Within MACE-MPA-0 (machine-learned potential), NaLa2FeO6 [R-3] is found to have a lowest zone-center optical phonon frequency (negative if imaginary) of 91.84 1/cm.
Within PBEsol, potassium acid fluoride [R$\bar{3}$m, #166] is found to have a lowest zone-center optical phonon frequency (negative if imaginary) of 130.4 1/cm, a mean high-frequency relative permittivity of 1.718, a static refractive index n(0) averaged over directions of 1.310 and an optical birefringence (extraordinary minus ordinary) of 0.046. When KHF2 (I4/mcm) is measured, the refractive index is 1.327 (at 589 nm, least principal value).
Within r2SCAN, BaSr2NbSn2O9 [P3m1] is found to have a lowest zone-center optical phonon frequency (negative if imaginary) of -108.3 1/cm.
Ti$_{3}$NbN$_{4}$ [Pmmm, #47] was studied in GFN1-xTB (tight binding), where its lowest zone-center optical phonon frequency (negative if imaginary) equals 72.52 1/cm.
Within PBEsol, CdPb$_{2}$S$_{3}$ [Immm, #71] is found to have a lowest zone-center optical phonon frequency (negative if imaginary) of 23.91 1/cm.
ZnRhLa$_{2}$C [P4/mmm, #123] was studied in HSE06, where its lowest zone-center optical phonon frequency (negative if imaginary) equals 31.74 1/cm.
GaMg$_{3}$La$_{4}$ [R$\bar{3}$m, #166] (under 2 GPa pressure) was studied in PBEsol, where its lowest zone-center optical phonon frequency (negative if imaginary) equals 68.46 1/cm.
Within r2SCAN, BiScO$_{3}$ [Cc, #9] is found to have a lowest zone-center optical phonon frequency (negative if imaginary) of 49.18 1/cm.